DFT results

Formula & Method & Remark & Density [g/cm³] & Young's modulus [GPa] & Mean coordination of the cations & Mean bond length [Å] & Formation energy [eV/atom] \\
\hline
a-(GeO$_2$)$_{0.356}$(SiO$_2$)$_{0.289}$(TiO$_2$)$_{0.244}$(Ta$_2$O$_5$)$_{0.111}$ & r2SCAN+rVV10 & a learned potential made the glass & 4.197 & 66.548 & 4.489 & 1.789 & -2.638 \\